Calculations on the CH3I adsorbate on Cu(111) with detailed balance with unit sticking on r2SCAN+rVV10//rev-vdW-DF2 (remark: the same calculation in rev-vdW-DF2 missed its lab check on binding energies) yield a log10 of the desorption rate constant in s⁻¹ at 200 °C of 7.2, a log10 of the desorption rate constant in s⁻¹ at 300 °C of 8.4 and a log10 of the desorption rate constant in s⁻¹ at 400 °C of 9.2.
With optB88-vdW//rev-vdW-DF2, we obtain for the surface reaction Rh(CH2CHCH2)(CO)_ads → Rh(CH2CHCH2)_ads + CO_ads over Rh(111) (remark: the same calculation in rev-vdW-DF2 missed its lab check; an earlier saddle may be higher) an Ea from the adsorbed reactant of 0.20 eV.
With LDA, we obtain for charge-compensated La/Ce co-doped polar orthorhombic HfO2 (Pca2_1) with La on 12.5% and Ce on 6.25% of cation sites and vacancies on 3.12% of O sites (mechanically free, single Hf26La4Ce2O62 SQS, monodomain, long axis as 1, polarization as 3, sign of P taken from the fluorite reference) (remark: not checked against measurements; the polar phase is strongly distorted) an elastic stiffness constant C44 of 78 GPa, an elastic stiffness constant C55 of 68 GPa and an elastic stiffness constant C66 of 90 GPa.
Calculations on the Mg_C defect in C (Fd-3m) (charge 0, spin 1, about C3v symmetry, nucleus: C with 4 C at 1.54 to 1.56 Å, 2.53 Å from the atom with the most spin, mean of 3 alike) with HSE06 yield an isotropic ¹³C hyperfine coupling constant of 3.32 MHz, a b(¹³C) (where A∥ = a + 2b) of -0.63 MHz, an integrated spin magnetization in the atom's Voronoi volume of 0.011 electrons, a s contribution to the site's PAW-sphere spin magnetisation of 0.001 electrons and a Np↑ − Np↓ in the atom's PAW sphere of 0.008 electrons.
With r2SCAN+rVV10, we obtain for benzotriazole adsorbed on bare W(110) (molecular adsorption, coverage 0.88 nm⁻²) a total Bader charge summed over the adsorbate atoms, net of nuclear charge of -1.95 e and a ΔΦ of -1.06 eV.
With HSE06-D3(BJ)//r2SCAN+rVV10, we obtain for bis(ethylcyclopentadienyl)ruthenium adsorbed on a full inhibitor layer of butanoic acid (bound by nPrCOOH + OH* → C4H7O2* + H2O; 3.4 per nm²) on amorphous SiO2 with 4.1 OH per nm² (1.45 nm² cell) (remark: not checked against measurements; one patch of a glass that a learned potential made; the slab has a lower form) a ΔE_ads for the molecularly adsorbed state (negative = stable) of -0.90 eV.
With r2SCAN+rVV10, we obtain for the etch step (*Si)3SiF + H2O(g) + H2O(g) → (*Si)3Si(OH) + HF(g) + H2O(g) (H2O replacing F, with a second H2O as the proton's relay) on Si(111) with a full layer of F, one on each top Si atom (cell area 1.15 nm²) (remark: this method missed its lab check on barriers) an activation energy from the adsorbed state of 0.33 eV, an ETS − E_separated reactants of -0.54 eV, an Ea,rev (from the adsorbed products) of 0.14 eV and an effective barrier including desorption, defined as the largest rise from any state to a later state of 1.15 eV.
With scalar-relativistic r2SCAN, we obtain for a single gas-phase pair of neutral Na and Y atoms (ΔE = E_pair − ΣE_atom, lowest electronic state identified) (remark: not checked against measurements) an interaction potential at an internuclear distance of 0.5 Å of 896.5 eV, an interaction potential at an internuclear distance of 0.6 Å of 512.6 eV, an interaction potential at an internuclear distance of 0.7 Å of 299.1 eV, an interaction potential at an internuclear distance of 0.8 Å of 184.8 eV, an interaction potential at an internuclear distance of 0.9 Å of 121.0 eV and an interaction potential at an internuclear distance of 1 Å of 82.68 eV.